Simulation summary

Q: What does r²SCAN give for the (110) surface of BaSr3O4 in Pm-3m (ending in half a plane of Sr2O2 over BaSrO2)?
A: The surface energy is 0.75 J/m².

Task: estimate the r²SCAN result for a random alloy of Mn<sub>x</sub>Zn<sub>1−x</sub>Ni (x = 0.233) in Pm-3m (remark: The cell didn't keep the structure that is given, since it was strained by 9%, so its values are those of a distorted form).
Answer: mean lengths of the given structures bonds (Mn–Ni) 2.50 Å and mean lengths of the given structures bonds (Zn–Ni) 2.49 Å

Task: estimate the r2SCAN+rVV10 with HSE06 band edges result for a Cu-site vacancy (V<sub>Cu</sub>) in monoclinic Bi1 Cu1 O2 in P2<sub>1</sub>/m.
Answer: transition level above valence band (0/-1) 0.04 eV and transition level below conduction band (0/-1) 1.79 eV

Task: estimate the r²SCAN result for a tetragonal Fe1 Rh2 Sn1(1 0 1) slab in I4/mmm (outermost layer Rh, subsurface Fe).
Answer: work function 4.40 eV

Task: estimate the r2SCAN with HSE06 band edges result for Zn on the Y site (Zn<sub>Y</sub>) in monoclinic O4 Y2 Zn1 in C2/m (crystallographic site 4i, (x, y, z) = (0.11, 0, 0.45)).
Answer: unpaired electrons (charge +1) 0.00, unpaired electrons (charge 0) 1 and unpaired electrons (charge -1) 0.00

Task: estimate the r2SCAN+rVV10 with HSE06 band edges result for I vacancy in Rb2K2OI2 in I4/mmm.
Answer: unpaired electrons (charge +1) 0.00, unpaired electrons (charge 0) 1 and unpaired electrons (charge -1) 0.00

Q: What does r²SCAN give for a tetragonal Al1 Nb5 Sn2(1 0 0) slab in I4/mcm (outermost layer Nb, subsurface Sn)?
A: The surface energy is 2.00 J/m².

Q: What does r²SCAN give for the (10-10) surface of HfIrSn in P-62m (ending in Hf over Ir)?
A: The outer atoms move out from slab middle (Hf) is -0.25 Å.

Task: estimate the r²SCAN result for the (110) surface of half-Heusler TbNiSb in F-43m (ending in TbNiSb over TbNiSb) (remark: 4f levels left out).
Answer: computed gap at face 0.43 eV

Q: What does PBE0 give for a F–O defect pair (F<sub>O</sub>–O<sub>i</sub>) in sapphire (alumina) (remark: F_O–O_i(-1) has rearranged away from the named sites)?
A: The binding energy (positive if they attract) (F_O(+1) + O_i(-2) → F_O–O_i(-1)) is 3.65 eV.

Task: estimate the r²SCAN result for the (10-1) surface of Sc6AsS5 in C2/m (ending in Sc6AsS5 over Sc6AsS5).
Answer: surface energy 0.65 J/m²

Q: What does r²SCAN give for a NiAs-type vanadium phosphide(10-11) slab (outermost layer V, subsurface P)?
A: The work function is 3.69 eV.

Task: estimate the r²SCAN result for a trigonal Li13 Sn5(10-10) slab in P-3m1 (outermost layer Li<sub>4</sub>Sn<sub>2</sub>, subsurface Li<sub>4</sub>Sn<sub>2</sub>).
Answer: work function 3.45 eV

Task: estimate the r²SCAN result for an orthorhombic Ca2 O4 Ti1(1 1 1) slab in Fddd (outermost layer Ca, subsurface O).
Answer: tensile surface stress averaged over directions 0.1 N/m

Task: estimate the r2SCAN+rVV10 result for CaSn2O3 in Pnma.
Answer: computed least direct gap 1.79 eV and computed band gap with spin-orbit coupling 1.67 eV

Task: estimate the PBE0 result for Lu on Hf's site next to interstitial Li in monoclinic HfO2 in P21/c (remark: some electrons of Lu_Hf–Li_i(-1) may be the host's own; some electrons of Lu_Hf–Li_i(-2) may be the host's own).
Answer: transition level above valence band (-1/-2) 6.00 eV

Task: estimate the r²SCAN result for a tetragonal yttrium fluorosulfide(0 0 1) slab (outermost layer S, subsurface Y).
Answer: surface energy 0.52 J/m²

Task: estimate the r2SCAN with HSE06 band edges result for a Mg self-interstitial (Mg<sub>i</sub>) in cubic Mg3 O4 Zn1 in Pm-3m (at the defect's most favorable μ limit) (remark: further charges may be stable).
Answer: formation energy with Fermi level at valence band top (charge +2) 1.92 eV

Q: What does r²SCAN give for a hexagonal Ba3 Cr1 N3(10-10) slab in P6<sub>3</sub>/m (outermost layer Ba, subsurface N)?
A: The tensile surface stress averaged over directions is 0.9 N/m.

Task: estimate the r2SCAN+rVV10 result for a triclinic C<sub>4</sub>H<sub>14</sub>Br<sub>4</sub>N<sub>2</sub>Pb(0 0 1) slab in P-1 (outermost layer 2 H, subsurface 2 H and N and, on the other side, outermost layer 2 Br, subsurface 2 Pb, 2 Br, 2 H, 2 H and N).
Answer: mean surface energy 0.26 J/m² and mean tensile surface stress averaged over directions 0.1 N/m

Q: What does PBE0 give for a Be–Ca defect pair (Be<sub>Ga</sub>–Ca<sub>Ga</sub>) in monoclinic gallium oxide?
A: The binding energy (positive if they attract) (Be_Ga(0) + Ca_Ga(0) → Be_Ga–Ca_Ga(0)) is 1.19 eV, the binding energy (positive if they attract) (Be_Ga(0) + Ca_Ga(-1) → Be_Ga–Ca_Ga(-1)) is 0.40 eV and the binding energy (positive if they attract) (Be_Ga(-1) + Ca_Ga(-1) → Be_Ga–Ca_Ga(-2)) is -0.24 eV.

Q: What does r²SCAN give for a dilute Zn solute in Chevrel-phase BaMo<sub>6</sub>S<sub>8</sub> (remark: it replaces Ba)?
A: The heat of solution at saturation is 1.25 eV and the change of volume is -6.1 Å³ per solute atom.

Task: estimate the r²SCAN result for an orthorhombic Co3 Ga2 Ge2(1 0 1) slab in Immm (outermost layer Ge, subsurface Co).
Answer: moment within spheres of topmost atoms (Co) 1.34 μB

Q: What does r2SCAN+rVV10 give for a tetragonal Ag2 Al1 Mn1 Se4(0 0 1) slab in I-4 (outermost layer Ag (out of AgMn), subsurface 2 Se)?
A: The work function is 6.13 eV.

Q: What does r²SCAN give for a cubic Cd1 Co3 N1(1 1 1) slab in Pm-3m (outermost layer Co<sub>3</sub>Cd, subsurface N)?
A: The work function is 4.65 eV.

Task: estimate the HSE result for Pt on the Sn site (Pt<sub>Sn</sub>) in monoclinic Ca2 O6 Pt1 Sn1 in P2<sub>1</sub>/c.
Answer: transition level above valence band (0/-1) 2.41 eV and transition level below conduction band (0/-1) 0.35 eV

Task: estimate the r²SCAN result for a cubic As1 Mn1 Pd2(1 0 0) slab in Fm-3m (outermost layer half a layer of MnAs, subsurface 2 Pd).
Answer: surface energy 1.00 J/m²

Task: estimate the r2SCAN+rVV10 result for an orthorhombic KF·2H<sub>2</sub>O(1 1 0) slab in Pmc2<sub>1</sub> (outermost layer H, subsurface 2 O).
Answer: filled surface states above valence top 0.14 eV and tensile surface stress averaged over directions 0.2 N/m

Q: What does r²SCAN give for a N–P defect pair (N<sub>O</sub>–P<sub>Si</sub>) in zircon-type hafnium silicate (remark: N_O–P_Si(-4) has rearranged away from the named sites; some electrons of N_O–P_Si(-4) may be the host's own)?
A: The transition level above valence band (-2/-4) is 6.00 eV.

Q: What does r2SCAN with HSE06 band edges give for a Cu-site vacancy (V<sub>Cu</sub>) in rhombohedral Br1 Cu1 O2 Sr2 in R-3m?
A: The transition level above valence band (0/-1) is 1.25 eV and the transition level below conduction band (0/-1) is 2.93 eV.

Q: What does r2SCAN with HSE06 band edges give for O-site Cl (Cl<sub>O</sub>) in monoclinic GaNbO<sub>4</sub> (gallium niobate) in C2/m (crystallographic site 4i, (x, y, z) = (0.14, 0, 0.02)) (remark: further charges may be stable)?
A: The zero phonon line (hole capture at charge 0) is 4.01 eV, the relaxation energy (hole capture at charge 0) is 0.69 eV, the mean phonon energy (hole capture at charge 0) is 91 meV, the classical barrier to nonradiative capture (hole capture at charge 0) is 3.95 eV, the emission peak if radiative (hole capture at charge 0) is 3.31 eV and the emission width at 300 K (hole capture at charge 0) is 0.61 eV.

Task: estimate the r2SCAN with HSE06 band edges result for Nd on Sr's site in SrNiF6 in R-3m (remark: further charges may be stable).
Answer: emission width at 300 K (hole capture at charge 0) 0.62 eV